DFT results

Zr32N33 [P-43m, cubic], NM calculation / DFT-r2SCAN / density: 7.16 g/cm³ / E_coh per atom: 7.10 eV atom⁻¹ / N(E_F): 0.314 per eV per atom
ordered ZnSe0.2S0.8 [I-4, tetragonal] / r²SCAN+rVV10 / density: 4.45 g/cm³ / ΔE vs. competing phases: 4 meV atom⁻¹ / E_coh per atom: 3.27 eV atom⁻¹
Th6Mn23-type Lu6Fe23 / r²SCAN+rVV10 / density: 9.24 g/cm³ / ΔE vs. competing phases: -34 meV atom⁻¹ / E_coh per atom: 4.93 eV atom⁻¹ / N(E_F): 0.33 per eV per atom
BeGeP2 [I-42d] / DFT-r2SCAN / density: 3.41 g/cm³ / ΔE vs. competing phases: -41 meV atom⁻¹ / E_coh per atom: 3.95 eV atom⁻¹